Computed values

[transition-state theory on rev-vdW-DF2//r2SCAN+rVV10] amorphous Si3N4 with 4.3 NH2 and 4.3 NH per nm², 1-hexyne adsorbed, 1.16 nm² cell, gas at 10 Pa (remark: not checked against measurements; one patch of a glass that a learned potential made; the slab has a lower form): log10(equilibrium coverage) of the molecularly adsorbed species at 250 °C, as a fraction of sites and with reactions neglected = -7.0